Calculated properties

## Al at the grain boundary of a Σ5 (001) twist bicrystal of fcc Cu, segregant areal density 1.56 nm^-2
DFT-r2SCAN results
remark: this method missed its lab check
segregation energy at the most stable site, relative to the most stable site in bulk Cu (negative = bound): -0.10 eV